Computed values

DFT (r2SCAN) gives B20 CoSi (under uniaxial strain of +2.4% in the [110] direction, other dimensions fixed) a lowest zone-center optical phonon frequency (negative if imaginary) of 188.3 cm^-1.

PET-OMat-S+D3(BJ) (machine-learned potential) predicts that stibnite Sb2S3 (Pnma) (+4.5% biaxial strain in the (001) plane) has a lowest zone-center optical phonon frequency (negative if imaginary) of 11.19 cm^-1.

DFT (r2SCAN) predicts that cubic CoSn₂ (Fm3̄m) (ε_biax = +1% in the (001) plane) has a lowest zone-center optical phonon frequency (negative if imaginary) of 139.3 cm^-1.

rVV10 predicts that orthorhombic ordered Ta₃Te₁.₅S₀.₅ (Amm2) has a lowest zone-center optical phonon frequency (negative if imaginary) of 51.20 cm^-1.